When amorphous indium gallium magnesium oxide (In:Ga:Mg = 1:1:1 in atomic ratio) with interstitial hydrogen (sample #2, 154 atoms) is calculated with HSE06 + transition-state theory with r2SCAN prefactors (remark: a learned potential made the glass; the activation energy is too high, to judge by measurements on In-Ga-Zn oxides), the activation energy of the defect's diffusivity (charge +1, 100 to 400 °C) is 0.91 eV and the log10 of the diffusivity's Arrhenius prefactor in cm²/s (charge +1, 100 to 400 °C) is -2.9.
When amorphous indium hafnium oxide (In:Hf = 5:1 in atomic ratio) with interstitial hydrogen (sample #5, 155 atoms) is calculated with r2SCAN + transition-state theory (remark: a learned potential made the glass; the activation energy is too high, to judge by measurements on In-Ga-Zn oxides), the activation energy of the defect's diffusivity (charge +1, 100 to 400 °C) is 0.91 eV and the log10 of the diffusivity's Arrhenius prefactor in cm²/s (charge +1, 100 to 400 °C) is -2.1.
We ran DD-PBE0 + transition-state theory with r2SCAN prefactors on amorphous indium gallium tin oxide (In:Ga:Sn = 4:1:1 in atomic ratio) with interstitial hydrogen (sample average) (remark: a learned potential made the glass; the activation energy is too high, to judge by measurements on In-Ga-Zn oxides) and found that its activation energy of the defect's diffusivity (charge +1, 100 to 400 °C) is 1.36 eV.
When amorphous indium gallium zinc oxide (In:Ga:Zn = 5:1:6 in atomic ratio) with interstitial hydrogen (sample #6, 162 atoms) is calculated with HSE06 + transition-state theory with r2SCAN prefactors (remark: a learned potential made the glass; the activation energy is too high, to judge by measurements), the activation energy of the defect's diffusivity (charge +1, 100 to 400 °C) is 0.85 eV and the log10 of the diffusivity's Arrhenius prefactor in cm²/s (charge +1, 100 to 400 °C) is -2.2.
When amorphous indium silicon oxide (In:Si = 5:1 in atomic ratio) with interstitial hydrogen (sample #1, 155 atoms) is calculated with DD-PBE0 + transition-state theory with r2SCAN prefactors (remark: a learned potential made the glass; the activation energy is too high, to judge by measurements on In-Ga-Zn oxides), the activation energy of the defect's diffusivity (charge +1, 100 to 400 °C) is 1.09 eV and the log10 of the diffusivity's Arrhenius prefactor in cm²/s (charge +1, 100 to 400 °C) is -2.0.
We ran r2SCAN + transition-state theory on interstitial H in amorphous Sn-Zn oxide (Sn:Zn = 1:2) (154-atom sample no. 1) (remark: a learned potential made the glass; the activation energy is too high, to judge by measurements on In-Ga-Zn oxides) and found that its activation energy of the defect's diffusivity (charge +1, 100 to 400 °C) is 1.10 eV and its log10 of the diffusivity's Arrhenius prefactor in cm²/s (charge +1, 100 to 400 °C) is -3.1.
We ran r2SCAN + transition-state theory on hydrogen interstitial (H_i) in amorphous SnO2 (sample #3, 156 atoms) (remark: a learned potential made the glass; the activation energy is too high, to judge by measurements on In-Ga-Zn oxides) and found that its activation energy of the defect's diffusivity (charge +1, 100 to 400 °C) is 1.12 eV and its log10 of the diffusivity's Arrhenius prefactor in cm²/s (charge +1, 100 to 400 °C) is -2.7.
We ran HISS + transition-state theory with r2SCAN prefactors on interstitial H in amorphous In-Ge oxide (In:Ge = 5:1) (155-atom sample no. 3) (remark: a learned potential made the glass; the activation energy is too high, to judge by measurements on In-Ga-Zn oxides) and found that its activation energy of the defect's diffusivity (charge +1, 100 to 400 °C) is 1.26 eV and its log10 of the diffusivity's Arrhenius prefactor in cm²/s (charge +1, 100 to 400 °C) is -1.3.
When H interstitial in low-density amorphous InGaZnO4 (5.24 g/cm³) (sample #2, 168 atoms) is calculated with HSE06 (relaxed in HSE06) + transition-state theory with r2SCAN prefactors (remark: a learned potential made the glass; the activation energy is too high, to judge by measurements), the activation energy of the defect's diffusivity (charge +1, 100 to 400 °C) is 0.90 eV.